europium monotelluride [Fm-3m, cubic]; PBE; magnetization M: 3.50 μ_B/atom
CdZnSSe [Amm2, orthorhombic], on the lattice of PbZnSSe; PBE; DOS within ~0.2 eV of EF: 0.192 states/eV per atom; average band velocity magnitude at EF: 3.739 10⁵ m/s
ordered PbTe0.5S0.5 [R-3m, rhombohedral], +1.5% biaxial strain in the (0001) plane; PBE; min. optical phonon freq. at Γ (imag. as negative): -30.79 cm-1
zinc gallium sulfide [Fd-3m, cubic]; PBEsol+D3 (remark: doubtful: it includes the strain energy of another functional's geometry); E − E(I-4): 67.23 meV atom⁻¹
TiCrI6 [R3, rhombohedral]; PBEsol; maximum local spin moment: 3.208 μ_B
Sc3Ga2AlN6 [P3m1, trigonal], -1.5% biaxial strain in the (0001) plane; HSE06; calculated band gap: 3.81 eV
ZrAgZnC2 [I-4m2, tetragonal]; revPBE; DOS within ~0.2 eV of EF: 0.438 states/eV per atom
hafnium chloronitride, 2D sheet; PET-OMAD-S (machine-learned potential); average two-dimensional elastic modulus E2D: 125.1 N/m
BaTe3 [P-421m], +2.4% uniaxial strain along [100]; PET-OMat-S (machine-learned potential); energy relative to the unstrained structure: 1.316 meV atom⁻¹; σ_uniaxial (tensile > 0): 0.519 GPa
ordered Mg0.75Zn0.25O [Imm2, orthorhombic], -2% uniaxial strain along [100]; PBE; volume per atom: 11.4 Å³ per atom
Si8C5Ge3 [Pm, monoclinic], at 20 GPa; GFN1-xTB (tight binding); volume per atom: 12.9 Å³ per atom
La2Ru3Fe3Si4 [P2/m], -1% uniaxial strain along [010]; PBE; DOS within ~0.4 eV of EF: 0.841 states/eV per atom; spin polarization P close to the Fermi level: -44.21 %; maximum local spin moment: 1.556 μ_B; σ_uniaxial (tensile > 0): -1.260 GPa
Ga3Al3NAs5 [Pmm2, orthorhombic]; PBE; calculated band gap: 0.50 eV
TiVO4 [Pc]; PET-OMat-S (machine-learned potential); bulk modulus B0: 177 GPa
ScNbS4 [P-6m2, hexagonal]; optB88-vdW; calculated band gap: 0.00 eV
ReSSe [R3m, rhombohedral]; optB88-vdW; bulk modulus B0: 42 GPa